Computed values

## ZnRuP2 in R3m
PET-OMat-S (machine-learned potential) results
volume: 19.1 Å³/atom